When tetragonal (P42/nmc) ZrO2 doped with Ca on 3.12% of the cation sites, with compensating vacancies on 1.56% and uncompensated vacancies on 1.56% of the O sites (stress-free, one quasi-random Zr31CaO62 cell) is calculated with r2SCAN meta-GGA (remark: the same calculation in r2SCAN+rVV10 missed its lab check), the energy referenced to the polar Pca21 structure is 15.5 meV per formula unit.
We ran DFT (PBEsol) on Hf0.5Zr0.5O2 + 12.5 at.% Y + 12.5 at.% Nb (cation basis), orthorhombic Pbca, antipolar (stress-free, one quasi-random Hf12Zr12Y4Nb4O64 cell) (remark: not checked against measurements) and found that its energy referenced to the polar Pca21 structure is -10.5 meV per formula unit.